We ran LAK on r2SCAN geometries on a Ga atom (neighbours O at 1.82, 1.88 and 1.89 Å; nearest metal Zn at 3.16 Å; 1.81 Å from the defect) with the most spin in its sphere at an O vacancy (charge +1; the missing O was bonded to 2 Ga and 1 Zn; nearest metals Ga at 1.8 Å, Zn at 2.1 Å, Ga at 2.6 Å, Zn at 3.2 Å and Ga at 3.5 Å) in amorphous Ga-Zn-O with Ga:Zn = 1:1 (remark: not checked against measurements; a learned potential made the glass; the isotropic part lacks core polarization; this form is never the stable one in HSE06) and found that its ⁶⁹Ga isotropic hyperfine coupling constant is 2333 MHz, its ⁶⁹Ga principal hyperfine coupling (smallest in magnitude) is 2256 MHz, its ⁶⁹Ga hyperfine tensor eigenvalue of second-largest magnitude is 2256 MHz and its principal ⁶⁹Ga hyperfine coupling constant of largest magnitude is 2487 MHz.
When Hf3Ir5B2 in P4/mbm (r2SCAN structure) is calculated with HSE06 + Boltzmann transport with a constant relaxation time (remark: the same calculation in r2SCAN missed its lab check on Hall coefficients for a constant mean free path; a component's sign depends on the scattering that is assumed; so anisotropic that a polycrystal's value can lie far from the mean; numerically unsure, as it hardly conducts in one direction), the ordinary Hall coefficient R0 at 295 K in a weak field parallel to a (negative for electron-like carriers) is 2.51 ×10⁻¹⁰ m³/C, the weak-field ordinary Hall constant at 295 K for a c-axis field (positive if hole-like) is -75.2 ×10⁻¹⁰ m³/C and the low-field ordinary Hall constant at 295 K, averaged over field directions (positive if hole-like) is -23.4 ×10⁻¹⁰ m³/C.
We ran RPBE on rescaled r2SCAN geometries on a free-standing 0.7 nm thick (10-10) film of Ru in P63/mmc (6-layer slab, Ru-terminated on both sides with an as-cut outer interlayer spacing of 0.78 Å, ordered H adlayer on the top surface at 8.7 atoms/nm², transport along [1-210] at 300 K) (remark: not checked against measurements; functionals differ widely on its moments) and found that its width-normalised Sharvin conductance GSh/W is 13.6 G₀/nm, its ballistic Landauer conductance per cross-sectional area G/A is 1.48 ×10¹⁵ S/m², its ballistic conductance per unit area relative to bulk is 1.03, its σ/σ_bulk (same constant τ) is 0.697, its ratio of majority-spin to total ballistic conductance is 48 % and its ballistic conductance ratio G/G_clean (same crystallographic direction) is 0.851.
We ran r2SCAN+rVV10 on one He atom in amorphous HfAl2O5 (at one cell's lowest site, centred 2.35 Å from the nearest atom of the undisturbed glass, closest contact He to O 2.44 Å, at rest) (remark: a learned potential made the glass) and found that its highest harmonic normal-mode frequency of the gas species with the glass network fixed is 370 cm^-1, its 2nd highest harmonic frequency from the guest-only partial Hessian is 330 cm^-1 and its 3rd highest harmonic frequency of the guest (host atoms fixed) is 280 cm^-1.
When an O atom (bonded to 4 In at 2.14 to 2.28 Å) (the higher in coupling of 2 such) in amorphous In2O3 (sample 3, generated by quenching, no defect introduced) is calculated with r2SCAN with semicore states (remark: such values missed their lab check; a learned potential made the glass; the sign means little, as η is near 1), the ¹⁷O C_Q is 1.89 MHz.
When Sb-doped Ge (Fd-3m, 8.1×10²⁰ cm⁻³, 1.85 at.% substitutional Sb) (non-SOC calculation, ordered array of neutral impurities, host at its undoped r2SCAN lattice constants, conduction band edge defined at L) is calculated with LAK on r2SCAN geometries (remark: not checked against measurements), the Fermi level position above the conduction band edge of the undoped host in the rigid-band approximation (RBA) at the same electron count is 0.399 eV and the density of states at EF with the host bands unperturbed and EF shifted to give the same electron concentration is 5.4e+21 per eV per cm³.
We ran r²SCAN on Si on B's site next to a vacancy of N in BN in F-43m (charge +2, atom: B with 3 N at 1.49 to 1.50 Å, 1.8 Å from the defect) (remark: the vacancy's electrons may be shared out unevenly) and found that its QTAIM atomic charge of B in the ground state is 2.03 e and its shift in the QTAIM atomic charge of B from its value in the defect-free crystal is -0.16 e.
We ran HSE06 on r2SCAN+rVV10 geometries on vacancy-compensated Ga-doped Pca2₁ Hf0.5Zr0.5O2, Ga on 6.25% of cation sites and vacancies on 1.56% of O sites (in-plane cell vectors of the polar phase's (001) plane scaled by +2% biaxial strain, own orientation of lowest energy, one special quasi-random Hf15Zr15Ga2O63 cell) (remark: not checked against measurements) and found that its HOMO energy relative to the polar Pca2_1 film, anion-aligned is -0.02 eV and its lowest unoccupied level relative to that of the polar Pca21 film, aligned at the anions is 0.04 eV.
When the Li + F system (two neutral atoms in free space) (lowest electronic state found, classical scattering, repulsive part of the potential, vs. center-of-mass energy) is calculated with scalar-relativistic MP2 (remark: not checked against measurements), the MTCS at 100 eV is 0.966 Å² and the MTCS at 300 eV is 0.392 Å².
When the reaction MoO2F2* + H* → MoO2F* + HF* on Mo(110) precovered with 10.7 H per nm² (1.12 nm² cell) is calculated with RPBE//rev-vdW-DF2 (remark: the barrier may be too high, as the path starts above the reactants' lowest state; only an estimate, as no saddle converged), the activation barrier from reactants adsorbed at infinite separation is 2.07 eV.
When IrF5* on Si-terminated IrSi(011) (setting with b < a < c) is calculated with r2SCAN+rVV10//rev-vdW-DF2 (remark: the same calculation in rev-vdW-DF2 missed its lab check on binding energies; some starts fell apart, so it may be short-lived), the Gibbs adsorption energy within the harmonic approximation at 200 °C and 10 Pa is -4.89 eV, the Gibbs adsorption energy within the harmonic approximation at 300 °C and 10 Pa is -4.60 eV and the Gibbs adsorption energy within the harmonic approximation at 400 °C and 10 Pa is -4.31 eV.
When gaseous SnMe3(SiMe3)⁺ (doublet, cation of: trimethyl(trimethylsilyl)tin) is calculated with ωB97X-D3(BJ), the ZPVE is 5.995 eV.
When an In atom (bonded to 5 O at 2.08 to 2.27 Å) in low-density a-InGaZnO4 model with ρ = 4.75 g·cm⁻³ (sample 8, generated by quenching, no defect introduced) is calculated with LAK on r2SCAN geometries (remark: such values missed their lab check, which had only other elements; a learned potential made the glass), the ¹¹⁵In C_Q is -153 MHz.
We ran RPBE ΔSCF on r2SCAN+rVV10 geometries on an O atom (bonded to H and C, and to Ir of the surface) of intact adsorbed EtOH on clean Ir(111) (surface coverage 0.98 nm⁻²) and found that its O 1s core-level binding energy (CLBE, Fermi-level reference, aligned to one measured peak) is 532.66 eV.
We ran r2SCAN+rVV10 on HCHO adsorbed on Si0.5Ge0.5(100)-(2×1), with one H on each dimer atom (coverage 0.82 per nm², reacted: CH3O (with H from the surface, on Si)) (remark: not checked against measurements; one random arrangement of the alloy; other products may be lower) and found that its adsorption energy of the reacted state relative to the gas-phase molecule (negative if exothermic) is -2.12 eV.
We ran r2SCAN+rVV10 on the reaction O-GaMe2* + O → O-GaMe(CH2)* + OH (hydrogen abstraction by a radical; following O-H* + GaMe3 → O-GaMe2* + CH4; the grafted Ga is bonded to one O and one OH of the surface) on hydroxyl-covered β-Ga2O3(010) surface bearing 5.8 terminal and 5.8 bridging OH groups nm⁻² (A = 1.37 nm² per surface cell) and found that its transition-state interatomic distance of the O–H bond made in the reaction is 1.35 angstrom, its transition-state interatomic distance of the C–H bond broken in the reaction is 1.23 angstrom and its lower bound on the imaginary frequency of the transition state is 561 cm^-1.
When the band of the umbrella of SiH3 bonded to Ge (one mode per cell) at the reacting site after the step SiH4(g) → SiH3* + H* (at the two atoms of one dimer (bare Si and bare Ge)) on otherwise H-passivated Si(001)-(2×1) surface (in-plane cell area of 2.4 nm²) is calculated with GGA-PBEsol (remark: not checked against measurements; the product may have lower forms; rough, from few k-points), the IR band intensity per simulation cell (sum over both field directions parallel to the surface) is 140 km/mol.
We ran HSE06 (partly with r2SCAN force constants) + T-matrix and Boltzmann transport on a Sb atom occupying a P lattice site in cubic GaP (N_defect = 1E+20 cm-3, zero defect charge) (remark: the same calculation in r2SCAN missed its lab check) and found that its mean inverse phonon lifetime at 0.5 THz from defect-induced force-constant changes alone is 0.00092 ns⁻¹, its mean inverse phonon lifetime at 1 THz from defect-induced force-constant changes alone is 0.018 ns⁻¹, its mean inverse phonon lifetime at 1.5 THz from defect-induced force-constant changes alone is 0.13 ns⁻¹, its mean inverse phonon lifetime at 2 THz from defect-induced force-constant changes alone is 0.81 ns⁻¹ and its mean inverse phonon lifetime at 3 THz from defect-induced force-constant changes alone is 21 ns⁻¹.
We ran r2SCAN-D4/SMD//B3LYP-D4 on the aqueous reaction H2O + [BF(OH)2(OSiH3)]⁻ → [BF(OH)3]⁻ + SiH3(OH) (in pure water, 1 M undissociated molecules, continuum solvation only) (remark: checked against only a few measurements) and found that its Gibbs free energy change for the reaction at 25 °C is 7.7 kJ mol⁻¹.
We ran RPBE + transition-state theory with r2SCAN vibrations on ZrSi in Cmcm (stoichiometric composition) (remark: the same calculation in r2SCAN missed its lab check on diffusion in compounds; a lower path may exist) and found that its Ea of the formula-unit net-transport diffusivity (not tracer) at 300 °C, ∥ a is 5.58 eV, its log10 Da of whole formula units (Da in cm²/s, net transport along a, not tracer) at 100 °C is -74.4, its log10 Da of whole formula units (Da in cm²/s, net transport along a, not tracer) at 300 °C is -48.2 and its log10 Da of whole formula units (Da in cm²/s, net transport along a, not tracer) at 400 °C is -40.9.
We ran PBE0-D3(BJ)//ωB97X-D3(BJ) on the gas-phase dissociative ionization e⁻ + GaCl2(NC4H8) → GaCl(NC4H8) + Cl⁺ + 2 e⁻ (ligand: pyrrolidino) (remark: not checked against measurements) and found that its thermochemical reaction threshold ΔE(0 K) is 17.27 eV.
When an extra Fe atom in amorphous SiO2 (charge -1, mean over cells' lowest sites) is calculated with r²SCAN (remark: a learned potential made the glass), the q_Bader(Fe) is 0.59 e and the total spin magnetic moment is 3 Bohr magnetons.
When the reaction MoCl5 → MoCl4* + Cl* at a full inhibitor layer of hexanethiol (bound by HexSH + OH* → C6H13S* + H2O; 4.5 per nm²), less one molecule per cell, on amorphous Al2O3 with 7.2 OH per nm² (1.11 nm² cell, gas at 10 Pa) is calculated with transition-state theory on optB88-vdW//r2SCAN+rVV10 (remark: not checked against measurements; in the adsorbed product the ligand only bridges to the surface; one patch of a glass that a learned potential made; the product can fall back, so it assumes a further step that takes 1 s; the slab has a lower form; the top may be a constrained point on the way into the layer; with estimated vibrations), the log10 of the net rate per site in s⁻¹ at 250 °C, for this reaction in the absence of competing ones is -9.8, the log10 of the net rate per site in s⁻¹ at 400 °C, for this reaction in the absence of competing ones is -10.7 and the log10 of the net rate per site in s⁻¹ at 550 °C, for this reaction in the absence of competing ones is -11.2.
When an O atom (bonded to 2 In and 2 Zn; 3.47 Å from the defect) at an O vacancy holding two H (charge +2; as one H on metal and a hydroxyl; the missing O was bonded to 1 In, 1 Ga and 1 Zn; nearest metals Zn at 1.7 Å, Ga at 2.0 Å, In at 2.8 Å, Zn at 3.3 Å and Zn at 3.3 Å) in amorphous In-Ga-Zn oxide (In:Ga:Zn = 5:1:6) is calculated with r²SCAN (remark: not checked against measurements; a learned potential made the glass; without the cell's charged background, about 0.2 eV higher per unit of positive charge; with the core hole its sign may differ), the O 1s XPS binding energy shift (initial-state approximation) referenced to the mean of all O sites in the defect-free film is -0.45 eV and the change in the atom's initial-state O 1s binding energy on introducing the defect is 0.06 eV.